DFT results

We ran LDA+U on a Sn dopant on a Nb site (site 2 of 2) in MgGeNb2O8 (No. 8) (1 in 8) and found that its net spin moment of the cell is 1 μB and its largest spin moment on one atom is 0.699 μB.